When Ba2NiF6 (tetragonal, I4/mmm) is measured, the ordered moment is 1.9 μB (for Ni, 4.2 K).
Q: What does HSE give for Ba₂NiF₆ in P3̄m1?
A: The elastic stiffness coefficient c44 is 31.83 GPa, the maximum local spin moment is 1.790 μ_B, the νH is 0.306, the aggregate compressional wave velocity VP is 4.542 km s⁻¹, the S-wave velocity of the polycrystalline material is 2.400 km s⁻¹ and the θD from elastic constants is 327.4 K.